aqueous equilibrium [Ce(H2O)8]³⁺ + HPO4²⁻ ⇌ [Ce(HPO4)(H2O)8]⁺, ligand, in any protonation state: phosphate | PBE0-D3(BJ)/SMD//B3LYP-D4 with 12 explicit outer waters (remark: the same calculation in ωB97M-V/SMD missed its lab check; the method's mean absolute error on like measurements is 2.2 log units) | log K for binding at 25 °C 4.2
binding of the C2H3O2⁻ anion to [Ga(C2H3O2)(H2O)5]²⁺ yielding [Ga(C2H3O2)2(H2O)4]⁺ + H2O in water, ligand, in any protonation state: acetate | ωB97M-V/SMD//B3LYP-D4 with no outer waters (remark: this method missed its lab check; the method's mean absolute error on like measurements is 8.1 log units) | log K for binding at 25 °C 11.8 | ΔG°_rxn(25 °C) -67.3 kJ mol⁻¹
substitution of C3H4N2 for H2O in aqueous [Pd(H2O)4]²⁺ to form [Pd(C3H4N2)(H2O)3]²⁺, ligand, in any protonation state: pyrazole | ωB97M-V/C-PCM//B3LYP-D4 with no outer waters (remark: the same calculation in ωB97M-V/SMD missed its lab check) | log K for binding at 25 °C 12.1
the aqueous equilibrium [Cu(C2H3O2)(H2O)5]⁺ + C2H3O2⁻ ⇌ [Cu(C2H3O2)2(H2O)3] + 2 H2O, ligand, in any protonation state: acetate | ωB97M-V/SMD//B3LYP-D4 with 12 explicit outer waters (remark: this method missed its lab check; the method's mean absolute error on like measurements is 1.8 log units) | log K for binding at 25 °C 2.3 | ΔG°_rxn(25 °C) -13.1 kJ mol⁻¹